Compound & Space group & System & Theory & Remark & Result \\
\hline
aqueous species MoO$_{4}$²⁻ & - & singlet tetrahedral complex & ωB97M-V/SMD//B3LYP-D4 with no outer waters & - & Mo–O(oxo) Wiberg bond order 1.31 \\
the reaction Ir(CF3C(O)CC(CF3)O)* → Ir* + CF3C(O)CC(CF3)O* on Ir(111) & - & - & harmonic transition-state theory on rev-vdW-DF2 & this method missed its lab check on barriers & log10 k$_{fwd}$ (s⁻¹) at 200 °C 2.5; log10 k$_{fwd}$ (s⁻¹) at 300 °C 4.5; log10 k$_{fwd}$ (s⁻¹) at 400 °C 5.8; 300 °C reverse rate constant per site at unit coverages, log10(k/s⁻¹) 7.5 \\
dissociation of adsorbed Rh(C$_{2}$H$_{5}$)(CO)$_{2}$ into adsorbed Rh(C$_{2}$H$_{4}$)(CO)$_{2}$ and H on the Al/Rh-terminated RhAl(110) surface & - & - & optB88-vdW//rev-vdW-DF2 & this method puts whole depositions too far uphill & reaction energy at infinite separation of the adsorbed species -0.52 eV \\
an adatom of Au on free-standing monolayer 1T-SnS2 & - & - & HSE06 & such sites, shapes and spins missed their lab check & overall spin moment when the charge is +2 1 Bohr magnetons; nearest-neighbor Au–S distance in charge state +2 2.31 Å; Au height above the top atomic layer in charge state +2 0.47 Å; atomic charge of Au by Bader partitioning, total charge +2 0.26 e; overall spin moment when the charge is +1 0.0 Bohr magnetons; nearest-neighbor Au–S distance in charge state +1 2.30 Å \\
SiO$_{2}$ & P3$_{1}$21, no. 152 & α-quartz phase, tensile loading in the [10-1-1] direction, remaining stresses relaxed to zero & r2SCAN & the indices depend on the axes' setting, which may be turned 180° about c from the usual one & transverse strain ε$_{⊥}$ orthogonal to [-12-10] and the load under an applied tensile strain of 1% 0.1 %; transverse strain ε$_{⊥}$ orthogonal to [-12-10] and the load under an applied tensile strain of 2.5% 0.2 %; transverse strain ε$_{⊥}$ orthogonal to [-12-10] and the load under an applied tensile strain of 3.8% 0.1 %; transverse strain ε$_{⊥}$ orthogonal to [-12-10] and the load under an applied tensile strain of 4.4% -0.1 %; transverse strain ε$_{⊥}$ orthogonal to [-12-10] and the load under an applied tensile strain of 4.7% -0.2 % \\
the aqueous conversion of [TiO(C2F3O2)(OH)(H2O)3] (distorted octahedral, singlet, ligand bound by 1 carboxyl O) to [TiO(C2F3O2)(OH)(H2O)2] (square pyramidal, singlet, ligand bound by 1 carboxyl O) & - & balanced by liquid water; ligand, in any protonation state: trifluoroacetate & PBE0-D3(BJ)/SMD//B3LYP-D4 with no outer waters & not checked against measurements & standard ΔG at 25 °C -1.9 kJ/mol \\
a-InGaZnO$_{4}$ (low density, 5.24 g/cc) & - & O atom (bonded to 3 In; to 4 In without the defect; 3.17 Å from the defect) at interstitial H (charge -1; as a hydroxyl; nearest metals Ga at 2.5 Å, Zn at 2.5 Å, In at 2.7 Å, Zn at 3.0 Å and In at 3.1 Å) & r2SCAN & such values missed their lab check; a learned potential made the glass; it may ionize in a larger cell; metals trap two of the electrons, and in HSE06 such forms are almost never as stable as charge +1; includes a lasting rearrangement of the glass & C_Q(¹⁷O) 5.29 MHz; electric-field-gradient (EFG) asymmetry η 0.59 \\
tetragonal (P42/nmc) ZrO$_{2}$:Ba with Ba at a cation-site fraction of 3.12% and compensating V_O at an O-site fraction of 1.56% & - & ε$_{xx}$ = ε$_{yy}$ = +3% referred to the polar phase's (111) plane, this phase's own lowest-energy orientation, one SQS realization, Zr$_{31}$BaO$_{63}$ & r2SCAN+rVV10 & the tetragonal cell is distorted, and is tetragonal only on average & effective CN of Ba 7.5; mean bond length around Ba 2.625 Å; effective CN of Zr 6.3; mean bond length around Zr 2.143 Å; effective CN of O 3.2; mean bond length around O 2.148 Å \\
HfO$_{2}$(-111) (monoclinic, hydroxylated, 2.3 terminal OH nm⁻² + 2.3 bridging OH nm⁻²) & - & surface Hf atom (bonded to 6 O, and to N of the adsorbate; 1.8 Å below the adsorbate-free surface's top heavy atom) beside intact adsorbed trisilylamine, coverage 0.76 × 10¹⁴ cm⁻² & r2SCAN+rVV10 & - & Hf-O bond length (min) 2.06 Å; largest bond length d(Hf–O) 2.28 Å; bond length between surface Hf and adsorbate N 2.43 Å \\
Pca2₁ Hf$_{0.5}$Zr$_{0.5}$O$_{2}$ with 6.25% Ga on cation sites, compensated by vacancies on 1.56% of O sites & - & ε$_{xx}$ = ε$_{yy}$ = +2% referred to the polar phase's (111) plane, this phase's own lowest-energy orientation, one SQS realization, Hf$_{15}$Zr$_{15}$Ga$_{2}$O$_{63}$ & r2SCAN+rVV10 & - & volume per cation site 34.02 Å^3; mean of the two in-plane normal stresses (positive in tension) 5.2 GPa \\
*CH$_{3}$CH(CH$_{3}$)CH(CH$_{3}$)CH$_{3}$ → *CH$_{3}$CH(CH$_{3}$)C(CH$_{3}$)CH$_{3}$ + *H on RuAl(100) (Al-terminated) & - & - & optB88-vdW//rev-vdW-DF2 & not checked against measurements & reaction energy at infinite separation of the adsorbed species 0.26 eV \\
dimerized Si(100) (2×1) carrying 0.8 Cl atoms/nm² on former OH sites of an adlayer of one OH and one H per dimer, with all OH lined up on one side of the row & - & recoil ejection of Cl from the surface, momentum imparted along the outward normal to Cl lying 0.14 Å below the uppermost atom and held to the surface by 1 Cl-Si bond, 1.18 nm² surface cell at 0 K & PBEsol on r2SCAN geometries & the same calculation in r2SCAN missed its lab check on differences between elements' cohesive energies & vertical dissociation energy for removing a neutral chlorine atom at fixed geometry 4.42 eV \\
SiMe3(NMe2) adsorbed on bare AlN(10-10) & - & coverage 1.08 per nm², intact & HSE06-D3//r2SCAN+rVV10 & not checked against measurements; at best metastable, as a reacted form is lower in r2SCAN+rVV10 & ΔE$_{ads}$ (negative means binding) -2.13 eV \\
hydroxylated m-ZrO$_{2}$(-111), bridging OH coverage 4.5 nm⁻² & - & tricarbonyl(trimethylenemethane)ruthenium adsorbed on a full inhibitor layer of 3-hexyne (bound by hexyne + H* → C6H11*; 3.0 per nm²), simulation cell cross-section 1.33 nm² & transition-state theory on optB88-vdW//r2SCAN+rVV10 & not checked against measurements; with estimated vibrations & log10 of the first-order rate constant for molecular desorption in s⁻¹ at 150 °C 11.5; log10 of the first-order rate constant for molecular desorption in s⁻¹ at 250 °C 12.6 \\
a-Ta$_{2}$O$_{5}$ with an OH site density of 4.7 sites/nm² & - & reaction O-H* + MoO2Cl2 → O-MoO2Cl* + HCl at a full inhibitor layer of butylphosphonic acid (bound by BuPO3H2 + OH* → PC4H10O3* + H2O; 4.7 per nm²), less one molecule per cell,, surface cell area 1.27 nm², p = 10 Pa & transition-state theory on optB88-vdW//r2SCAN+rVV10 & not checked against measurements; one patch of a glass that a learned potential made; the reference layer relaxed to a lower form; the slab has a lower form; with estimated vibrations & base-10 logarithm of the per-site net rate in s⁻¹ at 250 °C, assuming no competing reactions -7.6; base-10 logarithm of the per-site net rate in s⁻¹ at 400 °C, assuming no competing reactions -6.1; base-10 logarithm of the per-site net rate in s⁻¹ at 550 °C, assuming no competing reactions -5.1 \\
O-substituted N site in an a-Al$_{2}$O$_{3}$ stack with TiN(001) electrodes on both sides and 5.2 more O per square nanometre & - & electrode site coordinated to 6 Ti, 4.3 Å in from interface 1, density per area 8.6×10¹³ cm⁻² & LAK & one site in one model & q$_{B}$(O), the net Bader charge -1.49 e \\
the gas-phase reaction Fe(iPr-fmd)3 → Fe(iPr-fmd)2 + iPr-fmd & - & iPr-fmd: N,N'-diisopropylformamidinato & a collision-limit estimate on ωB97M-V//PBE0-D3(BJ) & not checked against measurements; a ground state's spin is unsure & log10(k∞,max/s⁻¹) at 200 °C 2.3; log10(k∞,max/s⁻¹) at 300 °C 5.8; log10(k∞,max/s⁻¹) at 400 °C 8.2 \\
the aqueous cleavage of the Si-C bond of SiF3-CH3 (a cluster model of a low-k organosilicate) by acid hydrolysis with H3O⁺ & - & 3 further explicit waters, etchant at 1 mol/L, associative path & ωB97M-V/SMD//B3LYP-D4 & this method missed its lab check; probably too high, as the hydronium must stay beside the bond & electronic energy of the third intermediate (an adduct) with respect to the isolated reactants -3.7 kJ/mol; electronic energy of the fourth transition state relative to the separated reactants (Si-O forms, Si-C breaks and 3 H transfers) 122.1 kJ/mol; E$_{elec}$(PC) rel. to isolated reactants -77.1 kJ/mol \\
amorphous Si$_{3}$N$_{4}$ with 4.3×10¹⁴ cm⁻² NH$_{2}$ and 4.3×10¹⁴ cm⁻² NH & - & reaction RuO4 → RuO4* (in which the surface's Si-N bond parts) at a full inhibitor layer of 1,2,4-triazole (bound by triazole + NH2* → C2H2N3* + NH3; 3.4 per nm²), surface cell area 1.16 nm², p = 10 Pa & transition-state theory on optB88-vdW//r2SCAN+rVV10 & not checked against measurements; a structure isn't fully relaxed; from a constrained structure, not a true saddle; its edge-sharing tetrahedra may be unusually reactive; one patch of a glass that a learned potential made; the final products' energy is unknown; the slab has a lower form; with estimated vibrations & base-10 logarithm of the per-site net rate in s⁻¹ at 150 °C, assuming no competing reactions -33.0; base-10 logarithm of the per-site net rate in s⁻¹ at 250 °C, assuming no competing reactions -26.5; base-10 logarithm of the per-site net rate in s⁻¹ at 350 °C, assuming no competing reactions -22.1 \\
HfF$_{4}$ (100) & - & reaction Hf(CF3COO)2* + 2 F* → Hf vacancy + HfF2(CF3COO)2(g) at a top Hf atom (originally bonded to 6 F), 1.52 nm^2 surface supercell & rev-vdW-DF2//r2SCAN+rVV10 & not checked against measurements & etch product desorption energy 3.52 eV \\
the gas-phase dissociative ionization e⁻ + WCp(CO)2(NO) → W(CO)2(NO)⁺ + Cp + 2 e⁻ & - & - & B2GP-PLYP-D3(BJ)//ωB97X-D3(BJ) & not checked against measurements & thermochemical onset at 0 K 12.86 eV \\
gaseous BI & - & name: boron monoiodide & ωB97X-D3(BJ) & - & ZPVE 0.038 eV; ω$_{e}$ 606 cm-1 \\
Ru(CH$_{3}$)(CO)/Ru(0001) adsorption system & - & - & optB88-vdW//rev-vdW-DF2 & the same calculation in rev-vdW-DF2 missed its lab check; some starts fell apart, so it may be short-lived & E$_{form}$ using solid Ru and CH$_{4}$, H$_{2}$O and H$_{2}$ gases as references 2.10 eV \\
HNMe2 adsorbed on TiN(111), with a full layer of O in the places of the next N, and H on one O in three & - & coverage 1.08 per nm², reacted: C2H8N (with H from the surface, unbound) & vdW-DF2 & not checked against measurements; an idealized termination; other products may be lower & reactive adsorption energy E$_{ads}$ vs. gas-phase adsorbate (more negative = stronger binding) -0.94 eV \\